First-principles data

AlMe2Cl adsorbed on bare β-Si3N4(10-10), coverage 0.76 per nm², reacted: split into AlCH3 (on N), CH3 (on Si) and Cl (on Si), 1 Al-C and 1 Al-Cl bonds opened; rev-vdW-DF2//r²SCAN+rVV10 (remark: not checked against measurements); reactive adsorption energy (against half a free [AlMe2Cl]2 molecule) -6.37 eV